Calculated properties

## reaction Ni(dmap)2(g) + 2 BH3(g) → Ni(s) + 2 BH2OCH(CH2N(CH3)2)(CH3)(g) + H2(g), dmap: 1-dimethylamino-2-propoxide
CCSD(T) with measured sublimation enthalpies results
reaction enthalpy at 298 K: -3.87 eV